Q: What does DFT (PBEsol) give for wurtzite Al0.67Sc0.33N with B on 4.17% of the cation sites (stress-free, one quasi-random Al30Sc16B2N48 cell) (remark: the same calculation in HSE06 missed its lab check)?
A: The calculated E_gap (counting any defect levels) is 2.71 eV.

Q: What does hybrid DFT (HSE06) give for W on Ge's site in diamond-cubic Ge in Fd-3m (remark: a charge may not be stable; a further charge may be stable; this method missed its lab check)?
A: The maximum stable charge state, q_max is 0.00 e and the lowest stable charge state q is -1 e.

Q: What does RPBE//rev-vdW-DF2 give for the elementary step Si2H6* → 2SiH3* on silicon-terminated IrSi(011) (indexed with b < a < c) (remark: it probably has a faster way to split; only an estimate, as no saddle converged; further bonds break past the saddle)?
A: The transition-state energy relative to the gas-phase reactant is 1.04 eV.

Q: What does DD-r2SCAN give for Os on Al's site in wurtzite AlN in P63mc (in its lowest form at each charge) (remark: not checked against measurements)?
A: The (+/0) thermodynamic transition level above the valence band edge is 3.64 eV, the pressure dependence of the (+1/0) level above E_V, d(E_T − E_V)/dP is 6 meV/GPa and the linear pressure coefficient of E_CBM − ε(+1/0) is 38 meV/GPa.